DFT results

Crystal & System & Method & Remark & Result \\
\hline
amorphous form of Ga2O3 & O atom (neighbours Ga at 1.83 Å (which has 4 O), Ga at 1.88 Å (4 O), Ga at 2.01 Å (5 O)), defect-free quenched configuration #4, spectral broadening 1 eV, measured ZnO peak used as the energy calibration standard & LAK with a full core hole on r2SCAN geometries & not checked against measurements; a learned potential made the glass & peak cross-section of the O K-edge absorption (1st of 3 peaks) 1.50 Mb; peak cross-section of the O K-edge absorption (2nd of 3 peaks) 0.82 Mb; peak cross-section of the O K-edge absorption (3rd of 3 peaks) 0.54 Mb \\
InGaZnO4 in a low-density amorphous state at 5.53 g/cm³ & O atom (of a hydroxyl; neighbours Ga at 1.92 Å (which has 4 O), Zn at 1.96 Å (4 O), Zn at 2.39 Å (5 O); H at 0.974 Å; 0.97 Å from the defect) at interstitial H (charge +1; as a hydroxyl; nearest metals Zn at 2.3 Å, Ga at 2.4 Å, Zn at 2.8 Å, Zn at 2.9 Å and Zn at 3.1 Å), 1 eV line broadening, absolute energy scale set by the measured peak of ZnO & LAK with a full core hole on r2SCAN geometries & not checked against measurements; a learned potential made the glass & peak cross-section of the O K-edge absorption (1st of 2 peaks) 1.73 Mb; peak cross-section of the O K-edge absorption (2nd of 2 peaks) 1.03 Mb \\
a-In-Ga-O (cation ratio In:Ga = 3:1) & O atom (neighbours Ga at 1.83 Å (which has 4 O), Ga at 1.87 Å (4 O), In at 2.27 Å (6 O); 2.13 Å from the defect) at an O vacancy (charge +2; the missing O was bonded to 1 In and 2 Ga; nearest metals Ga at 2.0 Å, Ga at 2.1 Å, In at 2.2 Å, Ga at 3.2 Å and In at 3.2 Å), 1 eV line broadening, absolute energy scale set by the measured peak of ZnO & LAK with a full core hole on r2SCAN geometries & not checked against measurements; a learned potential made the glass & peak cross-section of the O K-edge absorption (1st of 2 peaks) 1.09 Mb; peak cross-section of the O K-edge absorption (2nd of 2 peaks) 0.65 Mb \\
In-Ga-Zn oxide (amorphous, 10:1:1 metal atomic ratio) & O atom (neighbours In at 2.16 Å (which has 5 O), In at 2.16 Å (6 O), In at 2.19 Å (5 O), In at 2.29 Å (5 O)), defect-free quenched configuration #3, spectral broadening 1 eV, measured ZnO peak used as the energy calibration standard & r2SCAN with a full core hole & not checked against measurements; a learned potential made the glass & peak cross-section of the O K-edge absorption (1st of 2 peaks) 0.90 Mb; peak cross-section of the O K-edge absorption (2nd of 2 peaks) 1.08 Mb \\